Computed values

Compound & Space group & Case & Functional & Result & experiment \\
\hline
orthorhombic potassium zinc oxide K2ZnO2 & Ibam, orthorhombic & - & DFT-r2SCAN & D_calc 3.49 g/cm3; energy above the lowest-energy combination of other phases -18 meV atom⁻¹; cohesive energy E_c 3.25 eV atom⁻¹ & density = 3.36 g/cm³ (orthorhombic) \\
cubic zinc tin fluoride ZnSnF6 & Fm-3m, cubic & - & DFT-HSE06 & calculated bandgap 6.04 eV & - \\
orthorhombic intermetallic ZrPb & Cmcm, orthorhombic & - & DFT-r2SCAN & calculated bandgap 0.00 eV & - \\
tetragonal cesium cadmium arsenide CsCd4As3 & P4/mmm, tetragonal & elements: metals & r2SCAN+rVV10 & lowest formation energy of an A_B + B_A antisite defect pair 2.00 eV & - \\
trigonal Ge5N21Ti24 & P-3m1, trigonal & - & DFT-PBEsol & average surface energy of the equilibrium crystal shape 1.09 J m⁻²; area fraction of the dominant facet family in the Wulff shape 71 %; Wulff shape flatness 4.47; equilibrium crystal shape (ECS) elongation 1; equilibrium morphology sphericity 0.62; formation energy of a 5 nm nanoparticle -1.558 eV atom⁻¹ & - \\
orthorhombic HInSe2 & Pna2_1, orthorhombic & - & r2SCANh & average volume per atom 25.2 Å³/atom & - \\
cubic barium osmium oxide BaOsO3 & Pm-3m, cubic & - & DFT-PBEsol & highest magnetic moment on any atom 0.33 Bohr magnetons; J_s 0.14 T; magnitude of the spin polarisation of the Fermi-level density of states 9 %; energy by which FM order is favored over the best competing order 6 meV per magnetic atom & - \\
tetragonal copper indium germanide Cu6InGe & P4/mmm, tetragonal & (112) face & DFT-r2SCAN & surface energy γ 1.00 J m⁻² & - \\